Calculations on the fcc Ir Σ9 (221)/[1-10] symmetric tilt GB with Th substituted for Ir (one Th atom per 0.45 nm² of GB area, tension normal to the GB at 0 K, lateral lattice parameters fixed, 76-site bicrystal, minimum width 5.4 Å, GB spacing 13 Å) with PBEsol (remark: not checked against measurements) yield a last normal stress before it first gives way of 18.6 GPa.